Calculated properties

Crystal, System, Theory, Remark, Result
H-elimination step cyclo[CH2CH2CH2CH2CH2]* → cyclo[CH2CH2CH2CH2CH]* + H* on an Ir(111) slab, -, r2SCAN+rVV10//rev-vdW-DF2, not checked against measurements, reaction energy with each species adsorbed separately -0.26 eV
cobalt at the coincidence-lattice interface between Ru(0001) and the N-terminated (000-1) face of wurtzite-structure AlN, "A = 0.76 nm² per solute, coincidence lattice of 4:3 surface meshes, azimuthal rotation 30°, AlN strained by 0.5% and 0.5%", DFT (r2SCAN), "not checked against measurements; an idealized interface, with no sites tried inside the AlN", solute segregation energy to the free Ru fracture surface relative to a substitutional site in bulk Ru (negative if bound) -0.45 eV
β-Si3N4(0001) with 6.0 Cl and 6.0 NH per nm², "recoil ejection of Cl from the surface, primary knock-on atom Cl in the topmost position, 1 Cl–Si bond to the slab, directed along the normal toward vacuum, 1.50 nm² cell, 0 K", r2SCAN molecular dynamics, "not checked against measurements; the fragment may still share charge with the slab where its flight was stopped; from the kinematics of one elastic head-on hit from behind, so not a sputtering threshold", minimum incident He ion energy to reach the recoil threshold 15.3 eV; minimum incident Ne ion energy to reach the recoil threshold 6.03 eV; minimum incident Ar ion energy to reach the recoil threshold 5.60 eV; minimum incident Kr ion energy to reach the recoil threshold 6.68 eV; minimum incident Xe ion energy to reach the recoil threshold 8.33 eV; threshold incident electron energy E_th for knock-on ejection 83.3 keV
"MoOCl2(ads) on Si-terminated MoSi2(112), tetragonal phase", -, optB88-vdW//rev-vdW-DF2, "the same calculation in rev-vdW-DF2 missed its lab check; some starts fell apart, so it may be short-lived", "adsorption energy ΔE_ads (exothermic negative) -3.98 eV; formation energy (reference phases: Mo(s), HCl(g), H2O(g), H2(g)) -3.21 eV"